Simulation summary

Within rVV10, Ir$_3$Nb (space group P6$_3$/mmc) is found to have a formation energy from the elements of -0.59 eV per atom.